Computed values

## C (space group Fd-3m), Nb on C's site, charge -1, spin 1, about Td symmetry, nucleus: C with 4 C at 1.54 to 1.56 Å, 2.96 Å from the atom with the most spin, mean of 12 alike
r²SCAN on HSE06 geometries results
remark: in a test radical the isotropic part was over 25% off the all-electron value
isotropic ¹³C hyperfine coupling a: 1.52 MHz
axial ¹³C hyperfine coupling b (A∥ = a + 2b): 0.56 MHz